{"formula": "ordered Rb0.25Na0.75LiO", "sg": "#6", "xc": "SevenNet-0 (machine-learned potential)", "remark": "doubtful: the cell and its end members may not have kept one structure", "energy of mixing from RbLiO and NaLiO in the Pnma structure [meV/atom]": 34.09}